{"compound": "Sc-V-Ga compound ScV₂Ga₄", "space_group": "I4/mmm", "method": "DFT-LDA", "remark": "doubtful: it includes the strain energy of another functional's geometry", "ΔH_f [eV atom⁻¹]": -0.47}
{"compound": "Mg-Pt-Cu compound Mg₄PtCu", "space_group": "I422", "method": "r²SCAN+D3(BJ)-ATM", "DOS within ~0.2 eV of E_F [states/eV per atom]": 0.405}
{"compound": "Na₂ZrF₆ (sodium hexafluorozirconate(IV))", "space_group": "P3̄1m", "system": "neutral argon at an interstitial site (Arᵢ), 27 atoms per supercell", "method": "DFT (PBEsol)", "greatest distance moved by any host atom [Å]": 1.772}
{"compound": "Cd₃STe₂", "space_group": "P3m1", "system": "neutral cadmium vacancy defect (v_Cd) (site 5 of 6), 48 atoms per supercell", "method": "DFT-LDA", "calculated gap between the highest occupied and lowest unoccupied levels [eV]": 0.000}
{"compound": "scandium manganese gallium carbide Sc₂Mn₂Ga₂C", "space_group": "C2/m", "system": "(100) surface, d_slab = 4.3 Å", "method": "DFT (PBEsol)", "surface energy per unit area [J m-2]": 2.29}
{"compound": "Y5AuSe4", "space_group": "I4/m", "system": "(100) surface, 18.1 Å film", "method": "N12", "DOS within ~0.2 eV of E_F [states/eV per atom]": 0.508}
{"compound": "Ta-Nb-Ru compound Ta₂NbRu₃", "space_group": "P4/mmm", "method": "PET-MAD-S 1.6 (machine-learned potential)", "G_Hill [GPa]": 48.54, "Young's modulus E in the Hill approximation [GPa]": 134.4, "elastic constant C11 [GPa]": 298.6, "elastic constant C12 [GPa]": 134.8, "elastic constant C13 [GPa]": 164.2, "elastic constant C33 [GPa]": 233.0}
{"compound": "magnesium cadmium sulfide MgCd₄S₅", "space_group": "R3m", "system": "(112̄0) surface, d_slab = 8.2 Å", "method": "r2SCAN meta-GGA", "calculated energy band gap [eV]": 2.35}
{"compound": "Nb3CN2", "space_group": "P-6m2", "system": "F substituting for N (site 2 of 3), 1 in 16", "method": "r2SCAN meta-GGA", "substitution energy [eV]": -0.07}
{"compound": "Pd-Au compound Pd₅Au₇", "space_group": "C2/m", "system": "(100) surface, d_slab = 12.8 Å", "method": "r²SCAN+SOC", "DOS within ~0.2 eV of E_F [states/eV per atom]": 0.530}
{"compound": "calcium ruthenium oxide CaRuO₄", "space_group": "I4₁", "system": "neutral oxygen vacancy defect (v_O), relative to the pure elements, supercell of 24 atoms", "method": "HSE06 hybrid DFT", "remark": "doubtful: it includes the strain energy of another functional's geometry", "defect formation enthalpy ΔH_f [eV]": 1.86}
{"compound": "Ca-La compound CaLa₅", "space_group": "P4/mmm", "method": "DFT (PBEsol)", "lowest zone-centre optic mode frequency (negative when imaginary) [cm-1]": 34.68}
{"compound": "tin germanide SnGe₃", "space_group": "R3m", "system": "neutral germanium on the tin site (Ge_Sn) (site 1 of 2), 32-atom simulation cell, Ge-rich chemical potentials", "method": "DFT (PBEsol)", "defect formation enthalpy ΔH_f [eV]": 0.11}
{"compound": "Ca-Rh-Zn compound CaRhZn₂", "space_group": "Cmcm", "method": "PET-OMat-S (machine-learned potential)", "remark": "doubtful: the cell is unstable against strain in DFT", "incompressibility [GPa]": 43}
{"compound": "Pd2S3", "space_group": "Pmmn", "method": "rVV10", "remark": "without LO-TO splitting", "ω_max(Γ) [cm-1]": 421}
{"compound": "hafnium zinc nitride Hf₃Zn₃N", "space_group": "Fd3̄m", "system": "aluminum-on-zinc substitution (Al_Zn) (12-fold site), 1 in every 12 substituted", "method": "HSE06 hybrid DFT", "substitution energy [eV]": -0.41}